HSE gives Au replacing Ga in monoclinic gallium(III) oxide (charge-neutral, on the Ga(oct) sublattice) an on-site IFC of Au (softest axis) of 16.8 eV/Å², an Au self-force constant in the principal direction of intermediate stiffness of 39.2 eV/Å² and an on-site IFC of Au (stiffest axis) of 40.7 eV/Å².